Computed values

## Y4SeSTe4 (Imm2, orthorhombic)
MACE-MPA-0 (machine-learned potential) results
volume: 35.8 Å³/atom